Formula	Space group	Case	Method	Remark	E_form [eV]
PtNi6AgAl8	Cmmm	neutral Ni vacancy (site 3 of 3), 32-atom cell, from the pure elements	HSE06	doubtful: it includes the strain energy of another functional's geometry	1.3
Mg5Zn3O8	P2/m	neutral O vacancy (site 4 of 4), 32-atom cell, from the pure elements	r2SCAN	-	6.1
hexagonal TiW2NbSe8	#187	neutral titanium-on-tungsten antisite defect, 36 atoms per supercell, pure elements as reference	r2SCAN+rVV10	-	-1.1
rhombohedral Al7P2As3Sb2	#160	neutral aluminum-site vacancy (site 4 of 7), 56 atoms per supercell, pure elements as reference	r2SCAN	-	4.1
rhombohedral ordered Na0.8Li0.2I	#166	neutral iodine-site vacancy (site 2 of 3), 30 atoms per supercell, pure elements as reference	r2SCAN	-	4.0
Cs4RbKSb2	P-6m2	neutral Sb vacancy (next to 8 Cs and 3 K), 32-atom cell, from the pure elements	PBEsol	-	2.4
V3Sn	P4/mmm	neutral Sn vacancy, 32-atom cell, V-rich	HSE06	doubtful: it includes the strain energy of another functional's geometry	3.1
trigonal Cs2TcF6	#164	neutral native fluorine interstitial, 27 atoms per supercell, pure elements as reference	PBEsol	-	-2.1
monoclinic HgZn4STe4	#8	neutral zinc-site vacancy (next to 4 Te), 30 atoms per supercell, pure elements as reference	PET-MAD-S 1.6 (machine-learned potential)	-	2.4
CrSi	P4/nmm	neutral C interstitial, 32-atom cell, Cr-rich	PET-OMat-S (machine-learned potential)	-	2.1
rhombohedral Ca2Pd3Si	#166	neutral calcium-site vacancy, 24 atoms per supercell, pure elements as reference	HSE06	doubtful: it includes the strain energy of another functional's geometry	1.2
CsClF6	R-3	neutral H interstitial, 24-atom cell, from the pure elements	HSE06	-	-2.9
La2Zn4InGa3	P-4m2	neutral Zn interstitial, 30-atom cell, from the pure elements	HSE06	doubtful: it includes the strain energy of another functional's geometry	2.4
triclinic In6AlP5Sb2	#1	neutral interstitial oxygen, 28 atoms per supercell, pure elements as reference	SevenNet-0 (machine-learned potential)	-	-2.1
InAl7P3As5	Cm	neutral As vacancy (site 3 of 5), 48-atom cell, from the pure elements	PBEsol	-	4.0
tetragonal Y2RuCoSi2	#115	neutral yttrium-site vacancy, 24 atoms per supercell, pure elements as reference	PET-OMat-S (machine-learned potential)	-	2.9
rhombohedral Ti2Zr2MoC5	#160	neutral carbon-site vacancy (site 5 of 5), 40 atoms per supercell, pure elements as reference	PBEsol	-	0.0
monoclinic Be2Cd2Zn3S7	#8	neutral beryllium-site vacancy (site 1 of 2), 42 atoms per supercell, pure elements as reference	PBEsol	doubtful	4.3
hexagonal ordered ScSe0.25S0.75	#194	neutral sulfur-site vacancy (site 2 of 2), 48 atoms per supercell, pure elements as reference	SevenNet-l3i5 (machine-learned potential)	-	4.0
tetragonal Mg2HfPd9	#123	neutral palladium-site vacancy (site 2 of 4), 48 atoms per supercell, pure elements as reference	HSE06	doubtful: it includes the strain energy of another functional's geometry	1.4
orthorhombic Ru2Co3NiAl6	#47	neutral interstitial carbon, 24 atoms per supercell, pure elements as reference	PBEsol	-	2.8
trigonal TiSi3O8	#143	neutral native silicon interstitial, 36 atoms per supercell, pure elements as reference	MACE-MPA-0 (machine-learned potential)	-	2.8
tetragonal Ti3Cu	#123	neutral titanium-site vacancy (next to 12 Ti), 32-atom cell, Cu-rich growth conditions	r2SCAN+rVV10	-	3.3
tetragonal Sr2Pt4NiGa3	#115	neutral native nickel interstitial, 30 atoms per supercell, pure elements as reference	N12	doubtful: it includes the strain energy of another functional's geometry	1.1
hexagonal HfNi3Ge2	#194	neutral hafnium-site vacancy, 36 atoms per supercell, pure elements as reference	PBEsol	-	3.2
tetragonal Hf2Ta2NbC5	#139	neutral niobium-site vacancy, 50 atoms per supercell, pure elements as reference	PBEsol	-	6.0
TaNbMo2S8	Pmm2	neutral Ta-on-Mo antisite (site 2 of 2), 24-atom cell, from the pure elements	PET-OMat-S (machine-learned potential)	doubtful: it includes the strain energy of another functional's geometry	-0.8
rhombohedral BaPd2Bi3	#166	neutral interstitial nitrogen, 24 atoms per supercell, pure elements as reference	LDA	doubtful: it includes the strain energy of another functional's geometry	2.7
cubic ZrCo5	#216	neutral zirconium-site vacancy, 24-atom cell, Co-rich growth conditions	GAM	-	4.4
monoclinic In2GaAl5N8	#8	neutral gallium-on-indium antisite defect (site 1 of 2), 32 atoms per supercell, pure elements as reference	PBEsol	-	-1.5
hexagonal Ti5Si3N	#193	neutral interstitial oxygen, 36 atoms per supercell, pure elements as reference	PBEsol	-	-1.9
monoclinic ordered In0.375Al0.625N	#8	neutral nitrogen-site vacancy (site 5 of 8), 48 atoms per supercell, pure elements as reference	PBEsol	-	2.1